## adsorbate-free Si(001)-(2x1), band of the symmetric Si-H stretch of SiH2 bonded to Ge and Si (mixed with the Si-H stretch of SiH3 bonded to Si; one mode per cell) at the reacting site after the step Si2H6(g) → Si2H5* + H* (at neighbouring atoms of two dimers in one row (bare Si and bare Ge)), slab model with a cell area of 2.4 nm²
rev-vdW-DF2 results
remark: the product may have lower forms
harmonic wavenumber: 2119 cm-1

## a-SiO2 surface at a coverage of 4.1 OH/nm², band of the bend of OH bonded to Si (mixed with the Si-O stretch of OH bonded to Si; motion of the slab's own bonds; one mode per cell) at the reacting site after the step O-H* + Si(nPr)Cl3 → O-Si(nPr)Cl2* + HCl, slab model with a cell area of 1.5 nm²
r2SCAN+rVV10 results
remark: such values missed their lab check in r2SCAN+rVV10; one small patch, and a learned potential made the glass; the product may have lower forms
harmonic wavenumber: 960 cm-1